First-principles data

the aqueous cleavage of the Ti-N bond of Ti(NH2)3-NHTi(NH2)3 (a cluster model of a nitrogen-rich nitride of Ti) by acid hydrolysis with H3O⁺ (3 additional explicit water molecules, 1 M etchant, hydrolysis) was studied in ωB97M-V/C-PCM//B3LYP-D4 (remark: this method missed its lab check; the metal has fewer neighbors than in many solids, so may react far more easily than its film; the metal may hold too few waters; ωB97M-V's barriers on metals are below measured ones; forms with a further bridge, which can be much lower, were left out), where its ΔG‡ at 25 °C (maximum rise in G from the reactants or any prior minimum) equals 46.0 kJ/mol and its log10 of the Eyring rate constant per bond (s⁻¹) at 25 °C and 1 M etchant equals 4.7.
Within rev-vdW-DF2, (CH3)3CNH adsorbed on the Mo/N-terminated (001) surface of β-Mo2N is found to have a net QTAIM charge on the adsorbate of -0.47 e, a ΔΦ (after minus before adsorption) at one adsorbate per 1.08 nm² of -0.70 eV and a top harmonic vibrational frequency of the adsorbed species of 3334 cm⁻¹.